Calculated properties

Bi3SbO7 in Cmcm, (011) surface
functional: r²SCAN
E_surf: 0.69 J/m^2

Pb4Zr3TeO13 in R3m, (11-20) surface
functional: r2SCAN+rVV10
E_surf: 1.32 J/m^2

MgCd3Se4 in P-43m
functional: G0W0 with spin-orbit coupling
calculated band gap: 2.26 eV

CaTi(BO3)2 in R-3
functional: r2SCAN with independent particles and HSE06's gap, at long wavelengths
IPA birefringence Δn(0) in the static limit: 0.106
zero-frequency IPA refractive index n(0): 1.89

Pr3ScO6 in R-3, No. 148
functional: Boltzmann equation in r2SCAN
coherence fraction κC/(κP + κC) at 300 K from r2SCAN BTE calculations: 5.35 %
lattice thermal conductivity anisotropy ratio κ_max/κ_min at 300 K (BTE, r2SCAN): 1.15
r2SCAN phonon thermal conductivity κph in the direction of poorest heat conduction at 300 K: 6.79 W/mK
average frequency-normalised phonon linewidth at 300 K (Boltzmann transport, r2SCAN): 1.99 %
lattice thermal conductivity (κxx + κyy + κzz)/3 at 300 K (r2SCAN, BTE): 7.45 W/mK

ordered Sc0.25Al0.75N in Cm, No. 8
functional: HSE
largest principal value of the lattice thermal conductivity tensor at 300 K (HSE06, phonon BTE): 107.35 W/mK

Rb3Nb(O2)4 in I-42m
functional: r2SCANh, of the electrons alone, at long wavelengths
refractive index anisotropy (Δn): 0.001
optical index n: 1.613

(100) Si2BP surface in P-4m2, No. 115
functional: r²SCAN
E_surf: 1.83 J/m^2